Calculated properties

| Compound | System | Functional | Remark | Shortest bond length W-C [Å] | Longest bond length W-C [Å] | Shortest bond length W-Al (to the surface) [Å] | Longest bond length W-Al (to the surface) [Å] | Height above the adsorbate-free surface's top heavy atom [Å] |
|---|---|---|---|---|---|---|---|---|
| clean Al(111) | W atom (in C4O4W; bonded to 4 C, and to 4 Al of the surface) of the adsorbed product of the step W(CO)5* → W(CO)4* + CO* (earlier: W(CO)6 dissociates at its bond to CO), θ = 0.91 nm⁻² | r2SCAN+rVV10 | the product may have lower forms | 1.98 | 2.02 | 2.67 | 3.13 | 2.1 |